Relaxed structures from a DFT study of these cases:
- a 2-atom Re cluster on Ir(111)
- a single Re adatom on Ir(111)
- a 3-atom Re cluster on Ir(111)
- a 4-atom Re cluster on Ir(111)
- a 5-atom Re cluster on Ir(111)
- a 6-atom Re cluster on Ir(111)

They can include metastable forms and reference structures, such as a clean host or a free molecule. Learned potentials proposed many of the starting structures, and made any amorphous part.

A slab (Ir64Re4), relaxed in r2SCAN+rVV10 with the first 32 atoms held:
68
Lattice="10.8442 0 0 5.4221 9.3913 0 0 0 25.1" pbc="T T F"
Ir 1.356 0.783 2
Ir 4.067 0.783 2
Ir 6.778 0.783 2
Ir 9.489 0.783 2
Ir 2.711 3.13 2
Ir 5.422 3.13 2
Ir 8.133 3.13 2
Ir 10.844 3.13 2
Ir 4.067 5.478 2
Ir 6.778 5.478 2
Ir 9.489 5.478 2
Ir 12.2 5.478 2
Ir 5.422 7.826 2
Ir 8.133 7.826 2
Ir 10.844 7.826 2
Ir 13.555 7.826 2
Ir 2.711 1.565 4.214
Ir 5.422 1.565 4.214
Ir 8.133 1.565 4.214
Ir 10.844 1.565 4.214
Ir 4.067 3.913 4.214
Ir 6.778 3.913 4.214
Ir 9.489 3.913 4.214
Ir 12.2 3.913 4.214
Ir 5.422 6.261 4.214
Ir 8.133 6.261 4.214
Ir 10.844 6.261 4.214
Ir 13.555 6.261 4.214
Ir 6.778 8.609 4.214
Ir 9.489 8.609 4.214
Ir 12.2 8.609 4.214
Ir 14.911 8.609 4.214
Ir 0.003 0.001 6.419
Ir 8.13 0.001 6.419
Ir 1.357 2.348 6.385
Ir 6.776 2.348 6.386
Ir 4.066 2.353 6.394
Ir 9.489 2.357 6.356
Ir 5.431 4.696 6.418
Ir 8.133 4.711 6.373
Ir 10.844 4.711 6.373
Ir 13.546 4.696 6.419
Ir 4.066 7.041 6.406
Ir 6.777 7.04 6.401
Ir 9.488 7.04 6.407
Ir 12.2 7.04 6.401
Ir 8.133 9.382 6.391
Ir 10.844 9.382 6.39
Ir 8.11 3.089 8.525
Ir 10.867 3.089 8.525
Ir 9.488 0.717 8.63
Ir 4.066 0.784 8.569
Ir 2.745 3.113 8.58
Ir 5.387 3.114 8.58
Ir 4.066 5.476 8.586
Ir 9.488 5.531 8.598
Ir 5.433 7.784 8.585
Ir 13.543 7.784 8.584
Ir 8.126 7.855 8.573
Ir 10.85 7.855 8.572
Ir 1.345 0.769 8.696
Ir 6.787 0.768 8.696
Ir 6.775 5.473 8.69
Ir 12.202 5.473 8.689
Re 8.299 4.368 10.642
Re 10.678 4.37 10.643
Re 8.305 1.931 10.691
Re 10.669 1.933 10.691

A slab (Ir64Re4), relaxed in r2SCAN+rVV10 with the first 32 atoms held:
68
Lattice="10.8442 0 0 5.4221 9.3913 0 0 0 25.1" pbc="T T F"
Ir 1.356 0.783 2
Ir 4.067 0.783 2
Ir 6.778 0.783 2
Ir 9.489 0.783 2
Ir 2.711 3.13 2
Ir 5.422 3.13 2
Ir 8.133 3.13 2
Ir 10.844 3.13 2
Ir 4.067 5.478 2
Ir 6.778 5.478 2
Ir 9.489 5.478 2
Ir 12.2 5.478 2
Ir 5.422 7.826 2
Ir 8.133 7.826 2
Ir 10.844 7.826 2
Ir 13.555 7.826 2
Ir 2.711 1.565 4.214
Ir 5.422 1.565 4.214
Ir 8.133 1.565 4.214
Ir 10.844 1.565 4.214
Ir 4.067 3.913 4.214
Ir 6.778 3.913 4.214
Ir 9.489 3.913 4.214
Ir 12.2 3.913 4.214
Ir 5.422 6.261 4.214
Ir 8.133 6.261 4.214
Ir 10.844 6.261 4.214
Ir 13.555 6.261 4.214
Ir 6.778 8.609 4.214
Ir 9.489 8.609 4.214
Ir 12.2 8.609 4.214
Ir 14.911 8.609 4.214
Ir 0.001 0.001 6.394
Ir 8.132 0.001 6.394
Ir 4.067 2.348 6.409
Ir 6.784 2.355 6.401
Ir 9.489 2.364 6.393
Ir 12.194 2.355 6.401
Ir 5.432 4.697 6.401
Ir 8.131 4.694 6.381
Ir 10.847 4.694 6.382
Ir 13.546 4.697 6.401
Ir 4.067 7.042 6.393
Ir 6.792 7.036 6.393
Ir 9.489 7.046 6.382
Ir 12.186 7.035 6.393
Ir 8.137 9.382 6.402
Ir 10.841 9.382 6.401
Ir 9.489 5.479 8.499
Ir 1.351 0.78 8.575
Ir 4.067 0.8 8.579
Ir 6.782 0.78 8.575
Ir 9.489 0.768 8.569
Ir 2.726 3.122 8.579
Ir 5.408 3.122 8.579
Ir 4.067 5.483 8.575
Ir 5.41 7.834 8.569
Ir 13.568 7.834 8.569
Ir 8.125 3.044 8.67
Ir 10.852 3.045 8.67
Ir 6.699 5.514 8.67
Ir 12.278 5.514 8.67
Ir 8.064 7.876 8.67
Ir 10.915 7.876 8.67
Re 8.161 4.712 10.527
Re 10.816 4.714 10.528
Re 9.49 7.01 10.528
Re 9.486 5.476 12.37

A slab (Ir64Re4), relaxed in RPBE with the first 32 atoms held:
68
Lattice="10.9924 0 0 5.4962 9.5197 0 0 0 25.4431" pbc="T T F"
Ir 1.375 0.794 2.027
Ir 4.122 0.794 2.027
Ir 6.871 0.794 2.027
Ir 9.619 0.794 2.027
Ir 2.748 3.173 2.027
Ir 5.496 3.173 2.027
Ir 8.244 3.173 2.027
Ir 10.992 3.173 2.027
Ir 4.122 5.553 2.027
Ir 6.871 5.553 2.027
Ir 9.619 5.553 2.027
Ir 12.367 5.553 2.027
Ir 5.496 7.933 2.027
Ir 8.244 7.933 2.027
Ir 10.992 7.933 2.027
Ir 13.74 7.933 2.027
Ir 2.748 1.586 4.272
Ir 5.496 1.586 4.272
Ir 8.244 1.586 4.272
Ir 10.992 1.586 4.272
Ir 4.122 3.966 4.272
Ir 6.871 3.966 4.272
Ir 9.619 3.966 4.272
Ir 12.367 3.966 4.272
Ir 5.496 6.347 4.272
Ir 8.244 6.347 4.272
Ir 10.992 6.347 4.272
Ir 13.74 6.347 4.272
Ir 6.871 8.727 4.272
Ir 9.619 8.727 4.272
Ir 12.367 8.727 4.272
Ir 15.115 8.727 4.272
Ir 9.618 2.391 6.443
Ir 0.001 0.002 6.505
Ir 8.243 0.002 6.505
Ir 4.122 2.384 6.476
Ir 6.871 2.382 6.471
Ir 12.366 2.382 6.471
Ir 5.506 4.76 6.502
Ir 8.246 4.774 6.461
Ir 10.991 4.774 6.461
Ir 13.731 4.76 6.502
Ir 4.122 7.138 6.489
Ir 6.87 7.137 6.485
Ir 9.618 7.135 6.492
Ir 12.367 7.137 6.485
Ir 8.244 9.511 6.474
Ir 10.993 9.511 6.474
Ir 8.217 3.128 8.643
Ir 11.019 3.128 8.643
Ir 4.122 0.794 8.68
Ir 2.786 3.155 8.69
Ir 5.458 3.155 8.69
Ir 4.122 5.551 8.698
Ir 9.618 5.61 8.72
Ir 5.509 7.888 8.697
Ir 13.728 7.888 8.697
Ir 8.237 7.964 8.684
Ir 11 7.964 8.684
Ir 9.618 0.72 8.755
Ir 1.363 0.778 8.811
Ir 6.881 0.778 8.812
Ir 6.869 5.547 8.805
Ir 12.368 5.547 8.805
Re 8.425 1.965 10.839
Re 10.812 1.964 10.839
Re 8.417 4.425 10.787
Re 10.819 4.424 10.787

A slab (Ir64Re4), relaxed in PBEsol with the first 32 atoms held:
68
Lattice="10.834 0 0 5.417 9.3825 0 0 0 25.0764" pbc="T T F"
Ir 1.355 0.782 1.998
Ir 4.063 0.782 1.998
Ir 6.772 0.782 1.998
Ir 9.48 0.782 1.998
Ir 2.708 3.127 1.998
Ir 5.417 3.127 1.998
Ir 8.125 3.127 1.998
Ir 10.834 3.127 1.998
Ir 4.063 5.473 1.998
Ir 6.772 5.473 1.998
Ir 9.48 5.473 1.998
Ir 12.188 5.473 1.998
Ir 5.417 7.819 1.998
Ir 8.125 7.819 1.998
Ir 10.834 7.819 1.998
Ir 13.542 7.819 1.998
Ir 2.708 1.564 4.21
Ir 5.417 1.564 4.21
Ir 8.125 1.564 4.21
Ir 10.834 1.564 4.21
Ir 4.063 3.909 4.21
Ir 6.772 3.909 4.21
Ir 9.48 3.909 4.21
Ir 12.189 3.909 4.21
Ir 5.417 6.255 4.21
Ir 8.125 6.255 4.21
Ir 10.834 6.255 4.21
Ir 13.542 6.255 4.21
Ir 6.772 8.601 4.21
Ir 9.48 8.601 4.21
Ir 12.188 8.601 4.21
Ir 14.897 8.601 4.21
Ir 0.002 0.001 6.414
Ir 8.124 0.001 6.414
Ir 1.357 2.345 6.382
Ir 6.769 2.346 6.382
Ir 4.063 2.35 6.39
Ir 9.48 2.355 6.353
Ir 5.426 4.691 6.414
Ir 8.127 4.706 6.37
Ir 10.833 4.706 6.37
Ir 13.534 4.691 6.414
Ir 4.063 7.035 6.401
Ir 6.771 7.034 6.398
Ir 9.48 7.035 6.4
Ir 12.189 7.034 6.398
Ir 8.126 9.375 6.386
Ir 10.834 9.375 6.387
Ir 8.103 3.087 8.514
Ir 10.856 3.086 8.514
Ir 9.48 0.716 8.629
Ir 4.063 0.783 8.559
Ir 2.742 3.112 8.574
Ir 5.384 3.112 8.574
Ir 4.063 5.471 8.576
Ir 9.48 5.527 8.593
Ir 5.427 7.779 8.575
Ir 8.12 7.846 8.564
Ir 10.84 7.847 8.564
Ir 13.532 7.779 8.575
Ir 1.345 0.769 8.674
Ir 6.781 0.769 8.674
Ir 6.768 5.469 8.669
Ir 12.191 5.468 8.669
Re 8.289 4.369 10.631
Re 10.67 4.367 10.631
Re 8.298 1.933 10.682
Re 10.663 1.931 10.681

A slab (Ir64Re4), relaxed in RPBE with the first 32 atoms held:
68
Lattice="10.9924 0 0 5.4962 9.5197 0 0 0 25.4431" pbc="T T F"
Ir 1.375 0.794 2.027
Ir 4.122 0.794 2.027
Ir 6.871 0.794 2.027
Ir 9.619 0.794 2.027
Ir 2.748 3.173 2.027
Ir 5.496 3.173 2.027
Ir 8.244 3.173 2.027
Ir 10.992 3.173 2.027
Ir 4.122 5.553 2.027
Ir 6.871 5.553 2.027
Ir 9.619 5.553 2.027
Ir 12.367 5.553 2.027
Ir 5.496 7.933 2.027
Ir 8.244 7.933 2.027
Ir 10.992 7.933 2.027
Ir 13.74 7.933 2.027
Ir 2.748 1.586 4.272
Ir 5.496 1.586 4.272
Ir 8.244 1.586 4.272
Ir 10.992 1.586 4.272
Ir 4.122 3.966 4.272
Ir 6.871 3.966 4.272
Ir 9.619 3.966 4.272
Ir 12.367 3.966 4.272
Ir 5.496 6.347 4.272
Ir 8.244 6.347 4.272
Ir 10.992 6.347 4.272
Ir 13.74 6.347 4.272
Ir 6.871 8.727 4.272
Ir 9.619 8.727 4.272
Ir 12.367 8.727 4.272
Ir 15.115 8.727 4.272
Ir 0.002 0.001 6.477
Ir 8.243 0.001 6.477
Ir 4.122 2.38 6.49
Ir 6.877 2.389 6.487
Ir 9.618 2.397 6.479
Ir 12.359 2.389 6.487
Ir 5.507 4.762 6.486
Ir 8.243 4.759 6.466
Ir 10.994 4.759 6.466
Ir 13.73 4.762 6.486
Ir 4.122 7.138 6.477
Ir 6.885 7.131 6.479
Ir 9.618 7.141 6.466
Ir 12.352 7.131 6.479
Ir 8.248 9.509 6.487
Ir 10.989 9.509 6.487
Ir 9.618 5.553 8.613
Ir 1.369 0.79 8.688
Ir 4.122 0.812 8.691
Ir 6.875 0.79 8.688
Ir 9.619 0.778 8.682
Ir 2.765 3.164 8.691
Ir 5.48 3.164 8.691
Ir 4.122 5.559 8.688
Ir 5.483 7.941 8.682
Ir 13.754 7.941 8.682
Ir 8.235 3.085 8.792
Ir 11.002 3.086 8.791
Ir 6.789 5.589 8.792
Ir 12.447 5.589 8.792
Ir 8.173 7.985 8.791
Ir 11.064 7.985 8.792
Re 8.277 4.779 10.667
Re 10.959 4.78 10.668
Re 9.619 7.101 10.668
Re 9.617 5.552 12.535

A slab (Ir64Re4), relaxed in PBEsol with the first 32 atoms held:
68
Lattice="10.834 0 0 5.417 9.3825 0 0 0 25.0764" pbc="T T F"
Ir 1.355 0.782 1.998
Ir 4.063 0.782 1.998
Ir 6.772 0.782 1.998
Ir 9.48 0.782 1.998
Ir 2.708 3.127 1.998
Ir 5.417 3.127 1.998
Ir 8.125 3.127 1.998
Ir 10.834 3.127 1.998
Ir 4.063 5.473 1.998
Ir 6.772 5.473 1.998
Ir 9.48 5.473 1.998
Ir 12.188 5.473 1.998
Ir 5.417 7.819 1.998
Ir 8.125 7.819 1.998
Ir 10.834 7.819 1.998
Ir 13.542 7.819 1.998
Ir 2.708 1.564 4.21
Ir 5.417 1.564 4.21
Ir 8.125 1.564 4.21
Ir 10.834 1.564 4.21
Ir 4.063 3.909 4.21
Ir 6.772 3.909 4.21
Ir 9.48 3.909 4.21
Ir 12.189 3.909 4.21
Ir 5.417 6.255 4.21
Ir 8.125 6.255 4.21
Ir 10.834 6.255 4.21
Ir 13.542 6.255 4.21
Ir 6.772 8.601 4.21
Ir 9.48 8.601 4.21
Ir 12.188 8.601 4.21
Ir 14.897 8.601 4.21
Ir 0.002 0.001 6.388
Ir 8.124 0.001 6.388
Ir 4.063 2.346 6.402
Ir 6.776 2.353 6.397
Ir 9.48 2.36 6.389
Ir 12.183 2.353 6.397
Ir 5.426 4.692 6.397
Ir 8.123 4.69 6.378
Ir 10.837 4.69 6.378
Ir 13.534 4.692 6.397
Ir 4.063 7.035 6.388
Ir 6.784 7.03 6.389
Ir 9.48 7.04 6.378
Ir 12.176 7.03 6.389
Ir 8.13 9.375 6.397
Ir 10.83 9.375 6.397
Ir 9.48 5.473 8.494
Ir 1.349 0.779 8.565
Ir 4.063 0.798 8.572
Ir 6.776 0.779 8.565
Ir 9.48 0.766 8.559
Ir 2.722 3.119 8.571
Ir 5.403 3.12 8.571
Ir 4.063 5.479 8.565
Ir 5.404 7.827 8.559
Ir 13.556 7.827 8.559
Ir 8.118 3.044 8.655
Ir 10.841 3.045 8.655
Ir 6.696 5.508 8.655
Ir 12.264 5.508 8.655
Ir 8.058 7.867 8.655
Ir 10.902 7.867 8.655
Re 8.153 4.707 10.523
Re 10.807 4.708 10.524
Re 9.48 7.005 10.524
Re 9.478 5.472 12.362

A slab (Ir64Re5, net moment 1.7 μB), relaxed in r2SCAN+rVV10 with the first 32 atoms held:
69
Lattice="10.8442 0 0 5.4221 9.3913 0 0 0 25.1" pbc="T T F"
Ir 1.356 0.783 2
Ir 4.067 0.783 2
Ir 6.778 0.783 2
Ir 9.489 0.783 2
Ir 2.711 3.13 2
Ir 5.422 3.13 2
Ir 8.133 3.13 2
Ir 10.844 3.13 2
Ir 4.067 5.478 2
Ir 6.778 5.478 2
Ir 9.489 5.478 2
Ir 12.2 5.478 2
Ir 5.422 7.826 2
Ir 8.133 7.826 2
Ir 10.844 7.826 2
Ir 13.555 7.826 2
Ir 2.711 1.565 4.214
Ir 5.422 1.565 4.214
Ir 8.133 1.565 4.214
Ir 10.844 1.565 4.214
Ir 4.067 3.913 4.214
Ir 6.778 3.913 4.214
Ir 9.489 3.913 4.214
Ir 12.2 3.913 4.214
Ir 5.422 6.261 4.214
Ir 8.133 6.261 4.214
Ir 10.844 6.261 4.214
Ir 13.555 6.261 4.214
Ir 6.778 8.609 4.214
Ir 9.489 8.609 4.214
Ir 12.2 8.609 4.214
Ir 14.911 8.609 4.214
Ir 5.428 0.003 6.399
Ir 8.133 0 6.402
Ir 1.356 2.348 6.387
Ir 6.777 2.349 6.394
Ir 9.47 2.347 6.401
Ir 4.083 2.35 6.403
Ir 2.721 4.708 6.403
Ir 5.425 4.697 6.393
Ir 8.131 4.694 6.391
Ir 10.84 4.702 6.387
Ir 4.067 7.043 6.394
Ir 6.775 7.042 6.391
Ir 9.478 7.037 6.417
Ir 12.205 7.047 6.398
Ir 5.412 9.376 6.401
Ir 8.137 9.385 6.388
Ir 6.794 5.488 8.55
Ir 1.36 0.807 8.568
Ir 4.052 0.761 8.574
Ir 9.497 0.787 8.575
Ir 2.687 3.116 8.565
Ir 8.202 3.094 8.635
Ir 10.868 3.122 8.568
Ir 12.174 5.476 8.574
Ir 10.861 7.835 8.579
Ir 5.425 7.904 8.635
Ir 6.782 0.758 8.676
Ir 5.36 3.066 8.653
Ir 3.98 5.456 8.653
Ir 9.553 5.501 8.664
Ir 13.536 7.842 8.676
Ir 8.185 7.871 8.664
Re 6.823 2.59 10.648
Re 5.483 4.731 10.596
Re 8.04 4.742 10.635
Re 6.771 6.94 10.635
Re 4.299 6.962 10.648

A slab (Ir64Re5), relaxed in r2SCAN+rVV10 with the first 32 atoms held:
69
Lattice="10.8442 0 0 5.4221 9.3913 0 0 0 25.1" pbc="T T F"
Ir 1.356 0.783 2
Ir 4.067 0.783 2
Ir 6.778 0.783 2
Ir 9.489 0.783 2
Ir 2.711 3.13 2
Ir 5.422 3.13 2
Ir 8.133 3.13 2
Ir 10.844 3.13 2
Ir 4.067 5.478 2
Ir 6.778 5.478 2
Ir 9.489 5.478 2
Ir 12.2 5.478 2
Ir 5.422 7.826 2
Ir 8.133 7.826 2
Ir 10.844 7.826 2
Ir 13.555 7.826 2
Ir 2.711 1.565 4.214
Ir 5.422 1.565 4.214
Ir 8.133 1.565 4.214
Ir 10.844 1.565 4.214
Ir 4.067 3.913 4.214
Ir 6.778 3.913 4.214
Ir 9.489 3.913 4.214
Ir 12.2 3.913 4.214
Ir 5.422 6.261 4.214
Ir 8.133 6.261 4.214
Ir 10.844 6.261 4.214
Ir 13.555 6.261 4.214
Ir 6.778 8.609 4.214
Ir 9.489 8.609 4.214
Ir 12.2 8.609 4.214
Ir 14.911 8.609 4.214
Ir 2.708 0.016 6.386
Ir 10.846 0.016 6.386
Ir 4.063 2.345 6.396
Ir 6.777 2.346 6.404
Ir 9.492 2.345 6.397
Ir 12.199 2.352 6.392
Ir 2.708 4.686 6.387
Ir 5.411 4.696 6.412
Ir 8.144 4.696 6.412
Ir 10.847 4.686 6.387
Ir 4.071 7.044 6.389
Ir 6.777 7.045 6.36
Ir 9.483 7.045 6.389
Ir 12.199 7.049 6.395
Ir 10.833 9.388 6.416
Ir 13.565 9.388 6.415
Ir 5.411 7.777 8.537
Ir 8.143 7.777 8.537
Ir 1.355 0.847 8.605
Ir 6.777 0.779 8.585
Ir 5.415 3.091 8.577
Ir 8.139 3.091 8.578
Ir 2.716 3.156 8.569
Ir 10.838 3.156 8.569
Ir 6.778 5.405 8.649
Ir 12.199 5.478 8.567
Ir 10.874 7.807 8.58
Ir 13.524 7.808 8.579
Ir 4.084 0.785 8.687
Ir 9.469 0.785 8.687
Ir 4.064 5.456 8.709
Ir 9.491 5.455 8.71
Re 5.551 9.092 10.647
Re 8.003 9.093 10.647
Re 5.555 6.574 10.704
Re 8 6.574 10.705
Re 6.778 7.887 12.415

A slab (Ir64Re5), relaxed in RPBE with the first 32 atoms held:
69
Lattice="10.9924 0 0 5.4962 9.5197 0 0 0 25.4431" pbc="T T F"
Ir 1.375 0.794 2.027
Ir 4.122 0.794 2.027
Ir 6.871 0.794 2.027
Ir 9.619 0.794 2.027
Ir 2.748 3.173 2.027
Ir 5.496 3.173 2.027
Ir 8.244 3.173 2.027
Ir 10.992 3.173 2.027
Ir 4.122 5.553 2.027
Ir 6.871 5.553 2.027
Ir 9.619 5.553 2.027
Ir 12.367 5.553 2.027
Ir 5.496 7.933 2.027
Ir 8.244 7.933 2.027
Ir 10.992 7.933 2.027
Ir 13.74 7.933 2.027
Ir 2.748 1.586 4.272
Ir 5.496 1.586 4.272
Ir 8.244 1.586 4.272
Ir 10.992 1.586 4.272
Ir 4.122 3.966 4.272
Ir 6.871 3.966 4.272
Ir 9.619 3.966 4.272
Ir 12.367 3.966 4.272
Ir 5.496 6.347 4.272
Ir 8.244 6.347 4.272
Ir 10.992 6.347 4.272
Ir 13.74 6.347 4.272
Ir 6.871 8.727 4.272
Ir 9.619 8.727 4.272
Ir 12.367 8.727 4.272
Ir 15.115 8.727 4.272
Ir 5.502 0.003 6.483
Ir 8.244 0 6.488
Ir 1.376 2.381 6.47
Ir 4.142 2.385 6.489
Ir 6.87 2.382 6.479
Ir 9.6 2.38 6.483
Ir 2.762 4.775 6.489
Ir 5.5 4.762 6.482
Ir 8.241 4.757 6.478
Ir 10.988 4.767 6.471
Ir 4.124 7.139 6.479
Ir 6.866 7.139 6.478
Ir 9.606 7.133 6.503
Ir 12.372 7.143 6.482
Ir 5.487 9.504 6.483
Ir 8.248 9.512 6.471
Ir 1.379 0.818 8.678
Ir 4.106 0.771 8.687
Ir 9.628 0.799 8.683
Ir 2.726 3.16 8.676
Ir 11.016 3.165 8.678
Ir 6.892 5.566 8.66
Ir 12.339 5.551 8.687
Ir 11.01 7.943 8.693
Ir 6.876 0.77 8.79
Ir 5.435 3.102 8.78
Ir 8.316 3.129 8.754
Ir 4.03 5.536 8.78
Ir 9.69 5.577 8.789
Ir 13.723 7.949 8.79
Ir 5.494 8.018 8.754
Ir 8.301 7.983 8.789
Re 5.565 4.8 10.733
Re 6.923 2.65 10.799
Re 8.148 4.812 10.772
Re 4.382 7.05 10.798
Re 6.867 7.03 10.772

A slab (Ir64Re5), relaxed in PBEsol with the first 32 atoms held:
69
Lattice="10.834 0 0 5.417 9.3825 0 0 0 25.0764" pbc="T T F"
Ir 1.355 0.782 1.998
Ir 4.063 0.782 1.998
Ir 6.772 0.782 1.998
Ir 9.48 0.782 1.998
Ir 2.708 3.127 1.998
Ir 5.417 3.127 1.998
Ir 8.125 3.127 1.998
Ir 10.834 3.127 1.998
Ir 4.063 5.473 1.998
Ir 6.772 5.473 1.998
Ir 9.48 5.473 1.998
Ir 12.188 5.473 1.998
Ir 5.417 7.819 1.998
Ir 8.125 7.819 1.998
Ir 10.834 7.819 1.998
Ir 13.542 7.819 1.998
Ir 2.708 1.564 4.21
Ir 5.417 1.564 4.21
Ir 8.125 1.564 4.21
Ir 10.834 1.564 4.21
Ir 4.063 3.909 4.21
Ir 6.772 3.909 4.21
Ir 9.48 3.909 4.21
Ir 12.189 3.909 4.21
Ir 5.417 6.255 4.21
Ir 8.125 6.255 4.21
Ir 10.834 6.255 4.21
Ir 13.542 6.255 4.21
Ir 6.772 8.601 4.21
Ir 9.48 8.601 4.21
Ir 12.188 8.601 4.21
Ir 14.897 8.601 4.21
Ir 5.422 0.003 6.395
Ir 8.126 0 6.401
Ir 1.356 2.346 6.382
Ir 4.078 2.349 6.398
Ir 6.771 2.348 6.39
Ir 9.465 2.345 6.393
Ir 2.719 4.703 6.398
Ir 5.419 4.692 6.39
Ir 8.125 4.688 6.388
Ir 10.83 4.697 6.384
Ir 4.064 7.036 6.39
Ir 6.768 7.038 6.388
Ir 9.469 7.031 6.412
Ir 12.194 7.04 6.395
Ir 8.128 9.376 6.384
Ir 16.243 9.37 6.393
Ir 6.789 5.483 8.537
Ir 1.36 0.805 8.559
Ir 4.049 0.762 8.567
Ir 9.488 0.787 8.566
Ir 2.688 3.116 8.557
Ir 5.359 3.062 8.646
Ir 8.195 3.087 8.619
Ir 10.856 3.121 8.559
Ir 3.977 5.455 8.646
Ir 12.164 5.471 8.566
Ir 10.849 7.828 8.571
Ir 5.417 7.899 8.62
Ir 6.775 0.759 8.657
Ir 9.546 5.497 8.655
Ir 13.525 7.833 8.657
Ir 8.179 7.864 8.655
Re 6.822 2.594 10.639
Re 5.476 4.725 10.588
Re 8.032 4.73 10.619
Re 6.758 6.936 10.619
Re 4.303 6.956 10.639

A slab (Ir64Re5), relaxed in RPBE with the first 32 atoms held:
69
Lattice="10.9924 0 0 5.4962 9.5197 0 0 0 25.4431" pbc="T T F"
Ir 1.375 0.794 2.027
Ir 4.122 0.794 2.027
Ir 6.871 0.794 2.027
Ir 9.619 0.794 2.027
Ir 2.748 3.173 2.027
Ir 5.496 3.173 2.027
Ir 8.244 3.173 2.027
Ir 10.992 3.173 2.027
Ir 4.122 5.553 2.027
Ir 6.871 5.553 2.027
Ir 9.619 5.553 2.027
Ir 12.367 5.553 2.027
Ir 5.496 7.933 2.027
Ir 8.244 7.933 2.027
Ir 10.992 7.933 2.027
Ir 13.74 7.933 2.027
Ir 2.748 1.586 4.272
Ir 5.496 1.586 4.272
Ir 8.244 1.586 4.272
Ir 10.992 1.586 4.272
Ir 4.122 3.966 4.272
Ir 6.871 3.966 4.272
Ir 9.619 3.966 4.272
Ir 12.367 3.966 4.272
Ir 5.496 6.347 4.272
Ir 8.244 6.347 4.272
Ir 10.992 6.347 4.272
Ir 13.74 6.347 4.272
Ir 6.871 8.727 4.272
Ir 9.619 8.727 4.272
Ir 12.367 8.727 4.272
Ir 15.115 8.727 4.272
Ir 6.87 7.142 6.448
Ir 2.744 0.016 6.472
Ir 10.996 0.016 6.472
Ir 4.118 2.377 6.481
Ir 6.87 2.378 6.487
Ir 9.622 2.377 6.481
Ir 12.367 2.382 6.477
Ir 2.746 4.751 6.471
Ir 5.487 4.761 6.499
Ir 8.254 4.761 6.499
Ir 10.995 4.751 6.471
Ir 4.129 7.142 6.474
Ir 9.612 7.142 6.474
Ir 12.367 7.145 6.478
Ir 10.981 9.517 6.499
Ir 13.752 9.517 6.5
Ir 6.87 0.789 8.697
Ir 1.374 0.862 8.728
Ir 5.49 3.13 8.69
Ir 8.251 3.13 8.69
Ir 2.754 3.201 8.681
Ir 10.987 3.201 8.681
Ir 12.367 5.553 8.68
Ir 5.48 7.88 8.655
Ir 8.26 7.881 8.655
Ir 11.026 7.913 8.691
Ir 13.707 7.913 8.691
Ir 4.14 0.795 8.807
Ir 9.601 0.795 8.807
Ir 4.122 5.529 8.828
Ir 6.87 5.472 8.778
Ir 9.618 5.529 8.828
Re 5.634 9.211 10.789
Re 8.106 9.211 10.789
Re 5.638 6.673 10.851
Re 8.102 6.673 10.851
Re 6.871 7.996 12.589

A slab (Ir64Re5), relaxed in PBEsol with the first 32 atoms held:
69
Lattice="10.834 0 0 5.417 9.3825 0 0 0 25.0764" pbc="T T F"
Ir 1.355 0.782 1.998
Ir 4.063 0.782 1.998
Ir 6.772 0.782 1.998
Ir 9.48 0.782 1.998
Ir 2.708 3.127 1.998
Ir 5.417 3.127 1.998
Ir 8.125 3.127 1.998
Ir 10.834 3.127 1.998
Ir 4.063 5.473 1.998
Ir 6.772 5.473 1.998
Ir 9.48 5.473 1.998
Ir 12.188 5.473 1.998
Ir 5.417 7.819 1.998
Ir 8.125 7.819 1.998
Ir 10.834 7.819 1.998
Ir 13.542 7.819 1.998
Ir 2.708 1.564 4.21
Ir 5.417 1.564 4.21
Ir 8.125 1.564 4.21
Ir 10.834 1.564 4.21
Ir 4.063 3.909 4.21
Ir 6.772 3.909 4.21
Ir 9.48 3.909 4.21
Ir 12.189 3.909 4.21
Ir 5.417 6.255 4.21
Ir 8.125 6.255 4.21
Ir 10.834 6.255 4.21
Ir 13.542 6.255 4.21
Ir 6.772 8.601 4.21
Ir 9.48 8.601 4.21
Ir 12.188 8.601 4.21
Ir 14.897 8.601 4.21
Ir 2.706 0.016 6.381
Ir 10.837 0.016 6.381
Ir 4.059 2.344 6.394
Ir 6.771 2.344 6.399
Ir 9.484 2.344 6.394
Ir 12.188 2.35 6.387
Ir 2.706 4.684 6.382
Ir 5.408 4.692 6.408
Ir 8.135 4.692 6.408
Ir 10.837 4.684 6.382
Ir 4.066 7.038 6.385
Ir 6.771 7.037 6.357
Ir 9.476 7.038 6.385
Ir 12.188 7.042 6.391
Ir 10.824 9.38 6.411
Ir 13.553 9.379 6.411
Ir 5.406 7.772 8.528
Ir 8.137 7.772 8.528
Ir 1.355 0.849 8.601
Ir 6.771 0.778 8.575
Ir 5.412 3.089 8.569
Ir 8.131 3.089 8.569
Ir 2.713 3.154 8.56
Ir 10.829 3.154 8.56
Ir 6.771 5.399 8.646
Ir 12.188 5.473 8.558
Ir 10.863 7.802 8.574
Ir 13.514 7.802 8.574
Ir 4.082 0.785 8.669
Ir 9.461 0.785 8.669
Ir 4.063 5.452 8.688
Ir 9.48 5.452 8.688
Re 5.546 9.086 10.635
Re 7.998 9.086 10.635
Re 5.55 6.571 10.694
Re 7.994 6.571 10.693
Re 6.772 7.88 12.404
